Task: estimate the HSE06 result for AlAuS2 (space group I-42d, tetragonal).
Answer: average electron effective mass 0.20 m_0

Q: What does PBEsol give for MgAg2SiS4 (space group Pmn21)?
A: The average electron effective mass is 0.22 m_0.

Task: estimate the OFR2 result for Ba2GaO3Cl (space group P4/nmm).
Answer: average electron effective mass 0.36 m_0

Task: estimate the r²SCAN result for Bi3O2S4Sb (space group Cm, monoclinic).
Answer: average electron effective mass 0.43 m_0

Q: What does HSE06+D3(BJ) give for BrI5K2Th (space group Cm, monoclinic)?
A: The average electron effective mass is 1.15 m_0.

Task: estimate the TM result for H6HfK2 (space group P-62m, hexagonal).
Answer: average electron effective mass 1.31 m_0

Q: What does TPSS give for Ge4P4Ru (space group P1, triclinic) (remark: doubtful)?
A: The average electron effective mass is 0.24 m_0.

Task: estimate the HSE06 result for Al2In2PAsSb2 (space group Cm).
Answer: average electron effective mass 0.09 m_0

Q: What does vdW-DF3-opt1 give for O8P2SrZr (space group P-3, trigonal) (remark: doubtful: this method may have relaxed the cell to another structure than the given one)?
A: The average electron effective mass is 1.56 m_0.

Q: What does r²SCAN give for GaIn2P3 (space group R3, rhombohedral)?
A: The average electron effective mass is 0.11 m_0.

Q: What does r²SCAN+rVV10 give for Hf2S4Se2Sn (space group Cm, monoclinic)?
A: The average electron effective mass is 0.49 m_0.

Q: What does r²SCAN+D4 give for CuGa2LiSe4 (space group I-4, tetragonal)?
A: The average electron effective mass is 0.16 m_0.

Q: What does r²SCAN give for MgHgZn2Te4 (space group Cm)?
A: The average electron effective mass is 0.10 m_0.

Task: estimate the HSE06 result for CuGaSeTe (space group Cc).
Answer: average electron effective mass 0.11 m_0

Q: What does PBEsol give for K2MoF5 (space group P4/mmm) (remark: not the ground state; doubtful)?
A: The average electron effective mass is 2.94 m_0.

Task: estimate the rMGGAC result for O2Pd (space group P63mc, hexagonal).
Answer: average electron effective mass 0.78 m_0